Computed values

Q: What does r²SCAN-D4//rev-vdW-DF2 give for solid Re(C9H18N)O3 (C9H18N has SMILES CC1(C)CCCC(C)(C)[N-]1) (molecular crystal in the Pnma structure, primitive cell containing 4 formula units) (remark: the same calculation in rev-vdW-DF2 missed its lab check on differences between like compounds)?
A: The electronic sublimation energy (no vibrational corrections) is 104.8 kJ mol⁻¹, the ΔH_subl at T = 298 K is 100.4 kJ mol⁻¹ and the dispersion component (D4) of the static energy of sublimation is 59.2 kJ mol⁻¹.